Computed values

Crystal, Space group, Functional, Remark, Semilocal E_g(surface)/E_g(bulk) [%]
pre-perovskite PbTiO3, -, derived from a search for surface states (r2SCAN), -, 97
BeGa2S4, "I-4, no. 82", derived from a search for surface states (r2SCAN), -, 72
CaCN2, "R-3m, no. 166", derived from a search for surface states (r2SCAN), -, 96
orthorhombic Ag2CrO4, -, derived from a search for surface states (r2SCAN), may differ on a face or cut of like energy, 80
ThPtSn, F-43m, derived from a search for surface states (r2SCAN), may differ on a face or cut of like energy, 18
BaTe2O6, "Cmcm, no. 63", derived from a search for surface states (r2SCAN), -, 100
sulvanite Cu3NbTe4, P-43m, derived from a search for surface states (r2SCAN+rVV10), -, 95
wurtzite-stannite Cu2CdSiS4, -, derived from a search for surface states (r2SCAN), -, 100